First-principles data

[GGA-PBE] Nb3Al8 in C2/m: bulk modulus = 126 GPa
[GGA-PBEsol] orthorhombic ordered PdSi₀.₅Ge₀.₅ in Pmc2₁, (010)-oriented surface, t_film = 18.5 Å: density of states within about 0.2 eV of the Fermi level = 0.370 states/eV per atom
[GGA-PBEsol] half-Heusler PtSbSc in F4̄3m: computed band gap = 0.67 eV
[MACE-MPA-0 (machine-learned potential)] monoclinic CoReSi₂ in P2₁: formation energy = -0.40 eV per atom
[PET-OMAD-S (machine-learned potential)] wurtzite gallium(III) antimonide, (101̄0)-oriented surface, t_film = 11.4 Å: surface energy = 0.45 J/m²
[GGA-PBE] monoclinic yttrium orthoniobate in P2₁, (100)-oriented surface, t_film = 5.1 Å (remark: doubtful: it includes the strain energy of another functional's geometry): surface energy = 0.87 J/m²
[GGA-PBEsol] LiSr2ReO6 in I4/m: static dielectric constant = 23.1
[GGA-PBE] orthorhombic ordered K₂LiAs₀.₅P₀.₅ in Amm2: density = 1.923 g/cm³, mean distance to the nearest neighbour = 2.898 Å, lattice constant a = 5.935 Å, lattice constant b = 10.03 Å, lattice constant c = 8.014 Å, mean distance from As to its 2 nearest neighbours = 2.490 Å